According to HSE06 (partly with r²SCAN force constants) + T-matrix and Boltzmann transport, a carbon-for-oxygen substitution in β-Ga2O3 (space group C2/m, No. 12) (threefold O site next to two tetrahedral Ga, defect charge -1, 1 unpaired e⁻, without free-carrier scattering, defect density 1×10²⁰ cm⁻³, averaged over crystal directions) (remark: the same calculation in r2SCAN missed its lab check on dopants that give free carriers; the defect's scattering is probably a little low; leaves out scattering by the defect's spin or reorientation) has a LTC at 300 K with the defect modelled solely by changes in interatomic force constants of 15.3 W m-1 K-1.

At the r²SCAN molecular dynamics level, the recoil ejection of NH from the surface of initially bare β-Si3N4(10-10), then modified (added HF: 0.8 per nm²) (T = 0 K, supercell area 1.32 nm², one trajectory following a 9.198 eV outward normal recoil of the whole NH species, with its N atom 2.06 Å deeper than the topmost atom and 2 N–Si bonds to the surface) shows a Δz of NH at 91.62 fs of 3.51 Å.

At the r²SCAN level, BeTe (space group F-43m, No. 216) (pure shear stress on the (111) plane in the [1-10] direction) shows a deformation energy (38.5% strain in shear) of 288.8 meV atom⁻¹ and a deformation energy (40.2% strain in shear) of 307.8 meV atom⁻¹.

According to DD-PBE0, an interstitial H2O (molecular or as 2 OH) in a-In-Ga-Zn-O with In:Ga:Zn = 2:1:2 (at a site beside a void where it rests at charge 0 as two hydroxyls, with O bonded to Ga at 1.85 Å, Zn at 1.97 Å, and O bonded to Zn at 2.01 Å, In at 2.13 Å) (remark: a learned potential made the glass; not checked against measurements, and a related check on crystals missed; one site in one model) has an energy difference ΔE (two hydroxyls minus intact molecule) of -0.46 eV.

According to rev-vdW-DF2, the band of the C-H stretch of CH bonded to three Si (one mode per cell) at the reacting site before the step Cl* + H* → HCl(g) (at neighbouring atoms of two dimers in one row (Si-Cl and C-H)) on otherwise pristine 2×1-reconstructed silicon (001) surface (cell covering 2.4 square nanometres) has an average length of the bonds undergoing the stretching vibration of 1.110 Å.

According to HISS, a silicon-for-hafnium substitution paired with a silicon-for-hafnium substitution in baddeleyite-type HfO2 (spin-polarized, total moment 0 μB at charge state -2 and 1 μB at charge state -3, not the lowest-energy structure but a metastable one at charge state -2) (remark: one charge is never the lowest (negative U); the pair isn't bound at some charges) has a ΔQ (-2/-3) of 8.36 amu^½ Å and a maximum ionic displacement between the -2 and -3 charge states of 1.16 Å.

At the binary-encounter-Bethe (BEB) theory on G0W0 levels//ωB97X-D3(BJ) level, gaseous SiH4 (name: silane) (remark: not checked against measurements) shows an ionization rate constant K_iz for Maxwellian electrons at T_e = 2 eV of 7.3e-17 m³/s, an ionization rate constant K_iz for Maxwellian electrons at T_e = 3 eV of 8.3e-16 m³/s, an ionization rate constant K_iz for Maxwellian electrons at T_e = 5 eV of 6.6e-15 m³/s and an ionization rate constant K_iz for Maxwellian electrons at T_e = 10 eV of 3.7e-14 m³/s.

At the ωB97M-V//r²SCAN+rVV10 level, SiMe3(NHSiMe3) adsorbed on hydroxylated hexagonal La2O3(0001), with 10.0 OH per nm² (coverage 0.83 per nm², intact) (remark: not checked against measurements; one of several forms of this termination; the surface is metastable, as it has a lower form; a bond of the surface opens) shows an adsorption energy (negative if bound) of -1.03 eV.

At the rev-vdW-DF2 level, cyclo[C(CH3)(SiCl)CHCHCHCH]* → cyclo[C(CH3)(Si)CHCHCHCH]* + Cl* on the Si-terminated HfSi(210) surface (b < c < a setting) shows a d(Si–Cl) at the transition state for the bond being cleaved of 2.69 Å, a magnitude of the TS imaginary frequency with the slab atoms held fixed of 79 cm-1, a net adsorbate charge at the transition state from Bader analysis of -0.74 e and a ZPE correction to E_a,fwd of -0.01 eV.

At the optB88-vdW on rev-vdW-DF2 geometries level, an ordered monolayer of the alcohol C10H5F17O (R-OH → RO* + H*, R = 1H,1H,2H,2H-perfluorodecyl, H* on a surface anion) on pristine m-ZrO2(001) (1-molecule cell, 3.73 molecules/nm²) (remark: this kind of calculation missed its lab check; such changes were mostly too negative; the surface may rebuild to a lower form) shows a ΔΦ (vacuum level shift, no band bending) of 0.71 eV.

According to r²SCAN, Co substituting for Mo at the coincidence interface of tetragonal MoSi2(110) with Ti-terminated TiN(111) (0.71 nm² of interface per solute atom, surface cell ratio 4:9, relative rotation 0.1°, residual TiN strain 0.9% / 0.6%) (remark: not checked against measurements; an idealized interface, with no sites tried inside the TiN; the conductor would break within itself first) has a free-surface segregation energy (substitutional, bulk MoSi2 reference, solute on the MoSi2 fracture face, negative = binding) of -2.36 eV.

At the DD-PBE0 on HSE06 geometries level, ruthenium at a substitutional site in Ge (at the measured lattice, charge -1, spin 1/2, about C3v symmetry, nucleus: Ru with 4 Ge at 2.34 to 2.37 Å, part of the defect and with the most spin) (remark: sensitive to the k-mesh) shows a spin density integrated over the atom's Voronoi cell of 0.293 electrons.

At the harmonic transition-state theory on rev-vdW-DF2 level, the reaction RuF* → Ru* + F* on Ru/Si-terminated CsCl-type RuSi(110) precovered with 4.1 F per nm² (0.97 nm² of surface per periodic cell) (remark: this method missed its lab check on clean surfaces' barriers; the surface itself rearranges) shows a log10(k_f/s⁻¹) at 200 °C of 2.9, a log10(k_f/s⁻¹) at 300 °C of 4.6, a log10(k_f/s⁻¹) at 400 °C of 5.7 and a common logarithm of the rate constant of the back reaction in s⁻¹ per site, at 300 °C and unit coverages of 6.5.

According to LC-ωPBE-D3(BJ)/SMD//B3LYP-D4, the aqueous cleavage of the Si-N bond of Si(OPO(OH)2)(OH)2-NHSiH3 (a cluster model of nitride in phosphoric acid) by OH⁻ with N(CH3)4⁺ (explicit solvation by 3 extra waters, 1 molar etchant in preassociated form, associative channel) (remark: this method missed its lab check; the change with temperature is unreliable; ωB97M-V's Si-N barriers are far below those from measured etch rates) has a log10 of the Eyring rate constant per bond (s⁻¹) at 80 °C and 1 M preassociated etchant of 3.9.

According to r²SCAN, Ti at an W site in a-Ni55W45 (average over sites) (remark: not checked against measurements; a learned potential made the glass; only 1 site gave a value; sites were chosen for an easy hop of the host's atom) has a binding energy to a neighboring W vacancy (positive = attractive) of 0.07 eV and an E_m (hop into adjacent W vacancy) of 0.31 eV.

At the harmonic transition-state theory on RPBE//rev-vdW-DF2 level, the reaction N2O* → N2* + O* on Mo(110) precovered with 10.7 O per nm² (1.12 nm² cell) (remark: the layer rearranges into a higher form than its reference, and a lower one may exist; an adsorbed state may be short-lived; it may split as it lands; the layer has a lower arrangement that the search missed) shows a log10(k_f/s⁻¹) at 200 °C of 11.9, a log10(k_f/s⁻¹) at 300 °C of 12.1 and a log10(k_f/s⁻¹) at 400 °C of 12.3.

At the HSE level, Cl on O's site next to F on O's site in α-Al2O3 (space group R-3c) (charge +1, spin 1/2, about C1 symmetry, nucleus: O with 4 Al at 1.83 to 2.04 Å, 2.04 Å from the atom with the most spin) (remark: this charge is never the stable one) shows a ¹⁷O HFC principal value A_ii (lowest in magnitude) of -120 MHz, a ¹⁷O A-tensor eigenvalue of intermediate magnitude of -120 MHz, a ¹⁷O principal hyperfine coupling constant (largest in magnitude) of -152 MHz and a core correction A_1c to the ¹⁷O Fermi-contact hyperfine coupling of 6.48 MHz.

At the r²SCAN+rVV10 on rev-vdW-DF2 geometries level, an ordered monolayer of the carboxylic acid C9H18O2 (R-COOH → RCOO* + ½ H2, R = octyl) on bare Nb(110) substrate (1-molecule cell, 4.34 molecules/nm²) (remark: not checked against measurements; a carboxylate has bent over, and binds through its carbon too) shows a per-molecule reaction energy ΔE_r (from the uncoated surface and gaseous reactant, ΔE_r < 0 favorable) of -4.04 eV.

At the GGA-PBEsol level, a CuInP2S6-type monolayer of CuBiP2Se6 at the transition state of uniform reversal with its dipole opposite to the polar form's (polar form with dipole up, applied vertical field D/ε0, positive upward, atoms fixed) (remark: not checked against measurements) shows an energy relative to its polar form at 2 V/nm of 56.65 meV per 10-atom cell.

According to optB88-vdW//rev-vdW-DF2, SiH3SiH2SiH2 at Si-terminated WSi2(112) (tetragonal polymorph) precovered by 4.0 N(CH3)2 per nm² (1.24 nm² of surface per periodic cell) (remark: the same calculation in rev-vdW-DF2 missed its lab check on clean surfaces) has a formation energy w.r.t. SiH4(g) + H2(g) of -0.51 eV and an E_ads − E_ads(clean surface), positive if weaker of 0.59 eV.

According to ωB97X-D3(BJ), the gas-phase conversion of Ti(NH2)2F2 to Ti(NH2)3F via protonolysis by NH3 with release of HF has a r(Ti–N) for the bond formed in the first product of 1.88 Å, a MBO(Ti–N) for the new bond in the first product of 1.13, a charge on Ti in the first product from Hirshfeld population analysis of 0.63 e, a r_H–F (new bond in product 2) of 0.93 Å and a Mayer's bond order for the new hydrogen-fluorine bond in the second-listed product of 0.97.

According to HSE06-D3(BJ)//r²SCAN+rVV10, the reaction O-H* + (O)2InMe* → (O)3In* + CH4 (later ligand exchange; following O-H* + InMe3 → O-InMe2* + CH4 and then O-H* + O-InMe2* → (O)2InMe* + CH4; the grafted In is bonded to three O of the surface) on bixbyite In2O3(111) with a bridging hydroxyl coverage of 3.4 OH/nm² (cell cross-section 1.78 nm² parallel to the surface) (remark: not checked against measurements; charge probably enters the slab's conduction band, so it's sensitive to the k-mesh and method; may be largely strain) has a desorption energy of the volatile product of 0.27 eV.

According to rev-vdW-DF2, the reaction Rh(EtCp)(cod)* → Rh(cod)* + (EtCp)* on Rh(211) precovered with 7.9 NH per nm² (1.78 nm² cell, cod: 1,5-cyclooctadiene) (remark: this method missed its lab check on clean surfaces' barriers; the clean surface was searched harder than the layer; only an estimate, as no saddle converged; it binds differently on the clean surface) has a difference in gas-referenced transition-state energy between the covered and clean surfaces (covered − clean) of 2.91 eV.

At the optB88-vdW on rev-vdW-DF2 geometries level, an ordered monolayer of the sulfonic acid C12H26O3S (R-SO3H → RSO3* + ½ H2, R = dodecyl) on bare Al(111) substrate (remark: not checked against measurements; a thicker slab binds a little more weakly; a small difference, which magnifies errors) shows an energy change per molecule added on taking the packing density from 3.63 to 4.15 per nm² (negative if energy is released) of -3.5 eV and an energy change per molecule added on taking the packing density from 4.15 to 4.84 per nm² (negative if energy is released) of -2.9 eV.